Computed values

## amorphous In-Zn oxide (In:Zn = 1:3), O atom (bonded to 4 Zn; 3.70 Å from the defect) at interstitial H (charge -1; as a hydroxyl; nearest metals In at 2.4 Å, In at 2.5 Å, Zn at 2.6 Å, Zn at 2.8 Å and In at 3.0 Å)
r²SCAN results
remark: not checked against measurements; a learned potential made the glass; it may ionize in a larger cell; metals trap two of the electrons, and in HSE06 such forms are almost never as stable as charge +1; without the cell's charged background, about 0.2 eV higher per unit of positive charge; with the core hole its sign may differ
initial-state oxygen 1s core-electron binding energy minus its mean value in the film without defects: -0.67 eV
initial-state ΔBE(O 1s) vs. the same atom without the defect: -0.07 eV

## gas-phase dissociative ionization e⁻ + LaCl2(NEt2) → LaCl(NEt2) + Cl⁺ + 2 e⁻
ωB97M-V//ωB97X-D3(BJ) results
remark: not checked against measurements
thermochemical onset at 0 K: 18.42 eV

## amorphous In-Ga-Zn oxide (In:Ga:Zn = 2:3:1), O atom (neighbours Ga at 1.84 Å (which has 4 O), Ga at 1.85 Å (4 O), In at 2.25 Å (6 O); 2.57 Å from the defect) at interstitial H (charge -1; as H on metal; nearest metals Ga at 1.5 Å, Ga at 2.4 Å, Ga at 2.8 Å, Ga at 3.1 Å and Ga at 3.3 Å)
HSE06 on r2SCAN geometries results
remark: such values missed their lab check; a learned potential made the glass; usually not the lowest form at this charge; includes a lasting rearrangement of the glass
electric quadrupole coupling constant C_Q of the O-17 nucleus: 4.76 MHz
electric field gradient asymmetry parameter: 0.56

## amorphous HfO2 surface at a coverage of 6.7 F atoms per nm², intact adsorbed SiF4, adsorbed at a surface density of 0.84 × 10¹⁴ per cm²
r2SCAN on r2SCAN+rVV10 geometries results
remark: one small patch, and a learned potential made the glass; the surface is metastable, as it has a lower form; a bond of the surface opens
adsorbate-induced vacuum level shift relative to the adsorbate-free surface: 0.62 eV

## α-cristobalite SiO2(101) with an F coverage of 4.9 nm⁻², ligand transfer F* + SnCl4 → Cl* + SnFCl3, which hands Cl to a top Si atom (originally bonded to 3 O and 1 F), 1.63 nm^2 surface supercell
transition-state theory on ωB97M-V//r2SCAN+rVV10 results
remark: r2SCAN+rVV10 missed its lab check on barriers
log10 of the rate in s⁻¹ at which a free site reacts over the barrier with the gas at 1 Torr, 150 °C: -14.4
log10 of the rate in s⁻¹ at which a free site reacts over the barrier with the gas at 1 Torr, 250 °C: -11.6
log10 of the rate in s⁻¹ at which a free site reacts over the barrier with the gas at 1 Torr, 350 °C: -9.6
log10 of the rate constant (s⁻¹) from the adsorbed state at 150 °C: -7.1
log10 of the rate constant (s⁻¹) from the adsorbed state at 250 °C: -3.6
log10 of the rate constant (s⁻¹) from the adsorbed state at 350 °C: -1.2

## aqueous cleavage of the Si-Si bond of Si(OH)-Si at a corner of a ten-atom cage cut from silicon and capped with H, as on a (111) face (a cluster model of silicon) by HF with H3O⁺, 3 more waters included explicitly, 1 mol dm⁻³ etchant with its components already associated, proceeds associatively
ωB97M-V/SMD//B3LYP-D4 results
remark: this method missed its lab check; a lower path may exist
gas-phase electronic contribution to the activation free energy at 25 °C: 141.3 kJ/mol
contribution of implicit solvation to the free energy of activation at 25 °C: -82.9 kJ/mol
contribution of the zero-point energy change to the free energy of activation at 25 °C: -1.9 kJ/mol
thermal enthalpy contribution to ΔG‡ at 25 °C: 1.4 kJ/mol
entropic component of the activation free energy (−TΔS, 25 °C): 52.0 kJ/mol

## beta-Ga2O3 in C2/m, #12, arsenic interstitial defect, q = +5, defect density 1×10²⁰ cm⁻³, without phonon-carrier scattering, orientational average
PBEsol (partly with r2SCAN force constants) + T-matrix and Boltzmann transport results
remark: the same calculation in r2SCAN missed its lab check on dopants that give free carriers; the defect's scattering is probably a little low
LTC at 300 K with the defect modelled as massless and altering only the interatomic force constants: 10.4 W m⁻¹ K⁻¹

## an intermediate of the gas-phase abstraction Ti(N(CH3)2)2Cl2 + H → Ti(N(CH3)2)2Cl + HCl, doublet, with both the old and the new bonds, off the path
ωB97X-D3(BJ) results
Ti-Cl bond length (bond that breaks during the reaction): 2.56 angstrom
Mayer bond order for the titanium–chlorine bond that undergoes cleavage in the reaction: 0.43
H-Cl bond distance (bond that forms during the reaction): 1.37 angstrom
Mayer bond order of the H–Cl bond formed in the reaction: 0.72